Computed values

Ba2IrPtGe (P4/nmm), neutral platinum-site vacancy (VPt), supercell size: 30 atoms; TM; N(E) within ~0.4 eV of EF: 0.487 states/eV per atom
KCuCl2 (10-10) surface (R-3m), 9.8-Å-thick slab; PBEsol; average nearest-neighbour interatomic distance: 2.302 Å; slab thickness between the outermost nuclei: 8.267 Å; separation of the closest pair of atoms: 2.054 Å
MnNi5 (010) surface (Cmmm), 20.9-Å-thick slab; SevenNet-l3i5 (machine-learned potential); surface energy per unit area: 2.01 J/m^2
Sc2ZrIn (I-4m2); MACE-MPA-0 (machine-learned potential); GH: 40.44 GPa; Young's modulus (Voigt–Reuss–Hill average): 101.7 GPa; elastic constant C11: 100.1 GPa; elastic constant C12: 61.82 GPa; elastic constant C13: 50.03 GPa; elastic constant C33: 106.9 GPa
RbYTlInI6 (R3); PBEsol (remark: doubtful); effective mass of electrons: 1.83 m₀
MgCu2SnSe4 (Pmn21), (010) surface, 14.0 Å film; optB88-vdW; WF: 5.06 eV
Ga4Al6P5Sb5 (Cm); PBEsol; GH: 34.42 GPa; Young's modulus (Voigt–Reuss–Hill average): 87.66 GPa; Poisson's ratio (Hill): 0.273; empirical-model Hv: 5.198 GPa
wurtzite-stannite Cu2MnSiS4, neutral manganese-site vacancy (VMn), supercell size: 32 atoms; r²SCAN; average outward displacement of the defect's nearest neighbors: -0.072 Å; max. displacement of host atoms: 0.130 Å
Sr5SnS6 (C2/m); PBEsol; atomic volume: 26.3 Å^3/atom
CdMg4ZnO6 (Cm), neutral magnesium-site vacancy (VMg) (site 1 of 4), supercell size: 36 atoms; r²SCAN; average outward displacement of the defect's nearest neighbors: 0.264 Å; max. displacement of host atoms: 0.505 Å
Cs6Li9S2Br13 (P1), far pair; HISS (remark: doubtful: it includes the strain energy of another functional's geometry); energy change ΔE on forming the pair from isolated defects: 0.004 eV
Sc4PtAu2Zn (R-3m); r2SCAN+SOC; N(E) within ~0.2 eV of EF: 0.587 states/eV per atom